Simulation summary

the reaction CH3CH2OH* → CH3CHOH* + H* on Ir(111) precovered with 1.9 (Cp) per nm², 1.61 nm² cell by r2SCAN+rVV10//rev-vdW-DF2 (remark: the same calculation in rev-vdW-DF2 missed its lab check on clean surfaces' barriers; the layer has a lower arrangement that the search missed; it binds differently on the clean surface; the clean surface's cell may differ in width) -> ΔΔE_TS (covered − clean, each vs. gas phase) 0.15 eV
hydroxylated monoclinic HfO2(-111), with 2.3 terminal OH and 2.3 bridging OH per nm², reaction O-H* + Sb(OEt)3 → O-Sb(OEt)2* + EtOH (first ligand exchange), 1.31 nm² cell by r2SCAN+rVV10 (remark: not checked against measurements) -> energy change from the separated reactants to the separated products, at the energetically preferred site found -1.80 eV
iridium monosilicide (IrSi) in Pnma, isolated 3.14 nm thick (001) slab, 40 atomic planes, both surfaces ending in Si 0.89 Å above the adjacent Ir plane as cut by RPBE on rescaled r2SCAN geometries -> density of states at the Fermi level 0.405 states/(eV atom)
non-crystalline In-Zn oxide of metal composition In:Zn = 1:2, Zn atom (bonded to 4 O; 3.14 Å from the defect) at an O vacancy with one H 2.4 Å away (charge -1; as H on metal; the missing O was bonded to 2 In and 2 Zn; the metals nearest to the vacant site are In at 1.8 Å, Zn at 2.2 Å, In at 2.4 Å, Zn at 2.4 Å and Zn at 3.5 Å) by HSE06 on r2SCAN geometries (remark: such values missed their lab check; a learned potential made the glass; it may ionize in a larger cell; metals trap two of the electrons, and in HSE06 such forms are almost never as stable as charge +1; the sign means little, as η is near 1) -> ⁶⁷Zn quadrupole coupling constant (C_Q) -19.1 MHz
otherwise clean Si(001)-2×1, with its top three layers of Ge, reaction Cl* + H* → HCl(g) (recombinative desorption) at the two atoms of one dimer (Ge-Cl and Ge-H), 2.36 nm² supercell by r2SCAN+rVV10 (remark: not checked against measurements) -> reaction energy to the adsorbed products, before desorption 1.59 eV, desorption energy E_des (gaseous product) 0.32 eV
amorphous SiO2 slab bearing 4.1 OH per square nanometer of surface, band of the Hf-N stretch of N bonded to two C and Hf (mixed with the skeletal bend at N bonded to two C and Hf; the 3rd highest in wavenumber of 3 such; one mode per cell) at the reacting site after the step O-H* + Hf(NEtMe)4 → O-Hf(NEtMe)3* + HNEtMe, 1.5 nm² surface cell by rev-vdW-DF2 (remark: not checked against measurements; one small patch, and a learned potential made the glass; the product may have lower forms) -> infrared intensity per cell for polarization perpendicular to the surface 0.8 km/mol
zirconium(IV) silicate (ZrSiO4) in I4_1/amd, Y–vacancy defect pair (YZr–VO), charge -1, atom: O with 1 Si at 1.61 Å, 1 Zr at 2.20 Å and 1 Y at 2.24 Å, 2.2 Å from the defect by r2SCAN ΔSCF (remark: such values missed their lab check) -> change in oxygen 1s binding energy from its perfect-crystal value -0.57 eV, initial-state O 1s binding-energy shift with respect to the pristine crystal -0.66 eV, final-state term of the O 1s CLS (referenced to the defect-free bulk) 0.09 eV
Ni(001)/P4mm-PbZr0.5Ti0.5O3(001)/Ni(001) junction in short circuit, 16 cation planes thick, ending in (Zr,Ti)O2 below and PbO above, ordered alloy, fcc Ni strained to fit the film, single domain, polarized away from the top interface by RPBE on r2SCAN+rVV10 geometries (remark: the same calculation in HSE06 missed its lab check; an interface reacted; carriers spilled into the film in r2SCAN+rVV10, so barriers and fields reflect a pinned band edge, not the interface) -> n-type Schottky barrier with polarisation pointing away from the interface 0.99 eV, electron Schottky barrier height with polarization pointing toward the interface -0.23 eV, Φp (P pointing away from the interface) 1.51 eV, hole SBH at the interface on the head side of the polarization vector 2.73 eV
wet-etch step in which H3PO4 in water breaks the Hf-O bond of the HfO2 cluster model Hf(OH)3-OHf(OH)3, 2 additional explicit H₂O, etchant at 1 mol L⁻¹, path starting with binding of the new group at the metal center by r2SCAN-D4/SMD//B3LYP-D4 (remark: this method missed its lab check; the metal has fewer neighbors than in many solids, so may react far more easily than its film; the metal may hold too few waters; ωB97M-V's barriers on metals are below measured ones; forms with a further bridge, which can be much lower, were left out) -> overall free-energy barrier ΔG‡ (25 °C, largest climb from the reactants or any earlier minimum) 46.5 kJ/mol, decadic logarithm of the Eyring–Polanyi rate per bond in s⁻¹ at 25 °C with etchant at 1 mol dm⁻³ 4.7
MoO2Cl2(a) → MoO2Cl(a) + Cl(a) on the Mo(321) surface with a preadsorbed silicon density of 5.4 atoms/nm², supercell area of 1.11 nm² by harmonic transition-state theory on RPBE//rev-vdW-DF2 (remark: the barrier may be too high, as the path starts above the reactants' lowest state; may be too fast, as any rise to the separated fragments isn't counted) -> base-10 logarithm of the reactive sticking coefficient at 300 °C 0.0
titanium disilicide (TiSi2) in Fddd, random distribution of S on the Si sublattice, concentration 4% on the silicon sublattice, 2.9 per 100 sites overall, frozen ions, orientationally averaged by PBEsol + Kubo-Greenwood (remark: the extrapolation to zero broadening is over 20% unsure) -> residual electrical resistivity 15.5 μΩ-cm, residual resistivity per unit defect concentration 5.4 μΩ cm per % of sites
gas-phase dissociative ionization e⁻ + Sb(NMe2)2 → Sb(NMe2) + NMe2⁺ (rearranged) + 2 e⁻ by CCSD(T)//ωB97X-D3(BJ) (remark: not checked against measurements; a ground state's spin is unsure) -> 0 K thermochemical threshold energy 7.84 eV